Computed values

At the r2SCAN+rVV10 level, Ba2CuO2F2 (space group I4/mmm) shows a DOS near E_F (about ±0.2 eV) of 0.104 states/eV per atom.
According to DFT-PBEsol, orthorhombic VTi3C2Si2 (space group Pmm2, no. 25) has a DOS near E_F (about ±0.2 eV) of 0.626 states/eV per atom.
According to r2SCAN+D3(BJ), SrMg2As2O8 (space group R-3) has a static dielectric constant ε_0 of 13.
At the DFT (r2SCAN) level, cubic Sn6SiS4O4 (space group F-43m, no. 216) (remark: doubtful: it includes the strain energy of another functional's geometry) shows a formation energy of -1.0 eV atom⁻¹.
At the HSE12 level, hexagonal In2N (space group P63mc, no. 186) (fixed Sc2N cell) (remark: without LO-TO splitting) shows a maximum zone-center phonon frequency (no LO-TO splitting) of 358 cm^-1.
At the DFT-PBEsol level, tetragonal Cs2NbOF5 (space group I4mm, no. 107) shows an orientationally averaged electronic relative permittivity ε_r,∞ of 2.280, a direction-averaged n(0) of 1.510 and a Δn (n_e − n_o) of 0.040.
According to r2SCAN+rVV10, monoclinic H2Ba2SOI2 (space group Cm, no. 8) (fixed H2Pb2SOI2 cell) (remark: without LO-TO splitting) has a maximum zone-center phonon frequency (no LO-TO splitting) of 3756 cm^-1.
At the DFT-PBEsol level, orthorhombic Zr3Zn (space group Pmmm, no. 47) shows a lowest ω_opt(Γ) (< 0 if imaginary) of 110.6 cm^-1, a λ_e-ph of 0.688 and a mean free path of electrons at room temperature of 2.748 nm.
At the DFT (LDA) level, cubic TiNiCuIn (space group F-43m, no. 216) shows a DOS near E_F (about ±0.2 eV) of 0.488 states/eV per atom and a mean Fermi velocity ⟨v_F⟩ of 3.257 10⁵ m/s.
At the rVV10 level, trigonal ZrPt2SSe5 (space group P3m1, no. 156) (uniaxial strain ε = +0.75% along [0001]) (remark: without LO-TO splitting) shows a maximum zone-center phonon frequency (no LO-TO splitting) of 292 cm^-1.
According to hybrid DFT (HSE06), monoclinic Zn6Te5Se (space group Cm, no. 8) has a theoretical VBM–CBM gap of 1.9 eV.
According to DFT-PBEsol, trigonal PtAg (space group P-3m1, no. 164) has a volume of 16 A^3/atom.